Calculated properties

When Ti6CuGa2 (P-62m) is calculated with TM, the DOS within ~0.4 eV of EF is 1.121 states/eV per atom.
When Ca2Rh3As (R-3m) is calculated with HSE06 hybrid DFT, the DOS within ~0.4 eV of EF is 0.379 states/eV per atom.
We ran HSE06 hybrid DFT on a neutral Te-on-Pd antisite in Pd2Te3 (R-3m) (35-atom cell) and found that its DOS within ~0.4 eV of EF is 0.454 states/eV per atom.
We ran r2SCAN meta-GGA on HfNbIn (I4mm) and found that its DOS within ~0.4 eV of EF is 0.928 states/eV per atom.
When a Ti atom occupying a Sn lattice site in Ag2InSnTe4 (I-42m) (1/4 substitution) is calculated with r2SCAN meta-GGA (remark: doubtful), the DOS within ~0.4 eV of EF is 0.234 states/eV per atom, the total spin moment per cell is 1.077 μB and the maximum site-projected spin moment is 0.968 μB.
When a neutral O vacancy in Ni3CuO (Pm-3m) (40-atom cell) is calculated with MS1 (remark: doubtful), the DOS within ~0.4 eV of EF is 0.608 states/eV per atom, the electron spin polarization in an energy window around EF is 3.45 %, the total spin moment per cell is 0.252 μB and the maximum site-projected spin moment is 0.895 μB.
We ran r2SCAN meta-GGA on a neutral Al self-interstitial in Pt3Cu2Al10 (C2/m) (45 atoms per supercell) and found that its DOS within ~0.4 eV of EF is 0.315 states/eV per atom.
We ran MGGAC on Sr2Mg3GaSn4 (P-4m2) and found that its DOS within ~0.4 eV of EF is 0.198 states/eV per atom.
When NbW5Mo2 (C2/m) is calculated with GAM, the DOS within ~0.4 eV of EF is 0.417 states/eV per atom.
When neutral Sn on the Au site in AuSnSb (P3m1) (27 atoms per supercell) is calculated with r2SCAN+D3(BJ), the DOS within ~0.4 eV of EF is 0.486 states/eV per atom.
We ran HSE06 hybrid DFT on a neutral Pt-on-Ni antisite in Fe2Co2PtNi (P3m1) (36-atom cell) and found that its DOS within ~0.4 eV of EF is 0.336 states/eV per atom, its electron spin polarization in an energy window around EF is -32.73 %, its total spin moment per cell is 67.59 μB and its maximum site-projected spin moment is 3.404 μB.
When a Lu atom occupying a Ca lattice site (12-fold site) in Ca3Au2Zn2Sb4 (P-3m1) (1/9 substitution) is calculated with GGA-PBEsol, the DOS within ~0.4 eV of EF is 0.252 states/eV per atom.
When Fe substituting for Ir in Ti3IrO (I4/mcm) (1 in 8) is calculated with r2SCAN+rVV10, the DOS within ~0.4 eV of EF is 0.676 states/eV per atom.
When Nb2VMo (F-43m) is calculated with GGA-PBEsol, the DOS within ~0.4 eV of EF is 1.184 states/eV per atom.
When antiperovskite Ti3AlC is calculated with HSE03, the DOS within ~0.4 eV of EF is 0.505 states/eV per atom.
When a S atom occupying an O lattice site (next to 2 Ta) in NaBa3Ta2O9 (P-3m1) (1/18 substitution) is calculated with GGA-PBEsol, the DOS within ~0.4 eV of EF is 0.586 states/eV per atom.